DFT results

| Formula | Symmetry | Functional | Mean Bader charge (Y) [e] | Mean Bader charge (Rh) [e] | Mean Bader charge (In) [e] |
|---|---|---|---|---|---|
| intermetallic YRh₆In₅ | Cmmm, no. 65 | r²SCAN | 1.65 | -0.78 | 0.60 |